Simulation summary

Y2NiSnSe6 (space group Pnma, no. 62); r2SCAN+rVV10; cell volume per atom: 23.2 Å^3/atom
NbV2Mn6 (space group Fmmm), (001) surface; r2SCAN; surface energy: 1.56 J/m²
Ga3Se4 (space group Pnnm, no. 58); r2SCAN+rVV10; cell volume per atom: 26.8 Å^3/atom
AgNiPS4 (space group Pna21, no. 33); r2SCAN+rVV10; ΔHf: -0.30 eV atom⁻¹
Cu2MgMn3O8 (space group P4332, no. 212); r2SCAN+U; cell volume per atom: 10.2 Å^3/atom
HgGeTe2 (space group R-3m, no. 166); r2SCAN+rVV10; ΔHf: -0.05 eV atom⁻¹
CsInO2 (space group I-42d, no. 122); AFQMC on cohesion (with the RPA's size correction); AFQMC atomization energy per atom: 3.92 eV atom⁻¹; ratio of the correlation contribution to the total cohesive energy: 47 %
TiFeCoGe (space group F-43m, no. 216), double counting: fixed, bands: r2scan, kelvin: 600; r2SCAN+DMFT at 600 K with a fixed double counting, paramagnetic; DMFT spectral gap in the paramagnetic state: 0.0 eV; largest long-time local moment (z component, paramagnetic DMFT): 0.66 μ_B; max. local √⟨m_z²⟩ (DMFT): 1.73 μ_B